Simulation summary

Calculations on the reaction [C5H7O2]* + Mo(cht)(CO)3 → [C5H7O2]Mo(cht)(CO)2* + CO (Mo(cht)(CO)3 = tricarbonyl(cycloheptatriene)molybdenum) at a full inhibitor layer of acetylacetone (enol) (bound by Hacac → C5H7O2* + ½ H2; 3.4 per nm²) on TiN (100), bare (supercell area of 1.78 nm²) with optB88-vdW//r2SCAN+rVV10 (remark: not checked against measurements; from a constrained structure, not a true saddle; its electronic state is in doubt) yield an activation barrier (from the adsorbed state) of 5.35 eV.